| Compound | Space group | System | Theory | Electron affinity [eV] |
|---|---|---|---|---|
| GeO4Si | Cc, #9 | (010) surface plane, 13.3 Å slab | PBEsol | 4.91 |